Computed values

GGA-PBEsol run on ZrN (Fm-3m), stretched along [110], otherwise unconstrained finished: σ_true (tension, ε = 15%) = 39.2 GPa, σ_true (tension, ε = 17.5%) = 42.6 GPa, σ_true (tension, ε = 20%) = 45.1 GPa